The (001) surface plane of low-cristobalite beryllium difluoride (5.0-Å-thick slab) was studied in TPSS, where its computed band gap equals 7.50 eV. monoclinic Al4AsGaP4 (space group #8) was studied in HSE06, where its computed band gap equals 2.19 eV. The (11-20) surface of Mg4Pd2GaAl (space group P-6m2) (10.9 Å film) was studied in HSE06, where its computed band gap equals 0.00 eV. Within HSE06, the (11-20) surface of FeIr2 (space group P-3m1) (5.3 Å film) is found to have a computed band gap of 0.00 eV.